compound  space group  functional  electron density of states mass [m_e]  effective density of conduction states at 300 K [per cm³]  distance to the next conduction band of its spin [eV]  hole density of states mass [m_e]  effective density of valence states at 300 K [per cm³]  distance to the next valence band of its spin [eV]
PaCsSe2Cl  No. 11  r2SCAN+rVV10  11  8.8e+20  0.06  20  2.3e+21  0.07